First-principles data

DD-r2SCAN run on 4H-carborundum, missing C atom next to substitutional N on the C site (VC–NC), on the hexagonal site of C and the quasi-cubic site of C, net spin 1 μB at charge 0 and 0 μB at charge -1 finished: mass-weighted lattice relaxation ΔQ between the 0 and -1 charge states = 1.28 amu^½ Å, largest atom displacement on changing charge state, 0/-1 = 0.19 Å
GGA-PBEsol run on Pca2₁ ZrO2 with Mg on 3.12% and Nb on 6.25% of the cation sites, stress-free, one quasi-random Zr29Nb2MgO64 cell, uniform polarization reversal with the polar and spacer layers swapping roles (remark: not checked against measurements; another path to the same state is lower) finished: activation barrier for ferroelectric switching = 91.3 meV per formula unit
LDA on r2SCAN+rVV10 geometries run on a free-standing (001) film of 6 cation layers cut from polar orthorhombic (Pca21) HfO2, polar axis c, 1×2 cell, with 2 × (OH⁻ added on the positive face and H⁺ added on the negative face), doped with 1 N for O and 1 F for O per 52 Å² cell, dopants in the outermost cation layer at the polarization's positive face (remark: not checked against measurements; includes a lasting rearrangement of the host) finished: nitrogen dissolution energy (HF + NH3 in, H2O out) = 0.266 eV per N
r2SCAN molecular dynamics run on reconstructed bare β-Si3N4(0001), one impact of a neutral 25 eV Ar atom, incident along the normal, aimed at a point 0.1 Å from the middle of the widest gap between the top atoms, on a line that passes 0.24 Å from N 1.7 Å below the top and 1.54 Å from Si 1.9 Å below the top, slab at 0 K, depths below the host's highest atom, negative above it (remark: one trajectory, not a mean) finished: potential energy change at 70.8 fs = 16.52 eV, potential energy change at 98.5 fs = 11.85 eV, potential energy change at 135 fs = 6.79 eV, potential energy change at 151.8 fs = 6.30 eV, potential energy change at 167.9 fs = 6.83 eV, potential energy change at 201.4 fs = 4.38 eV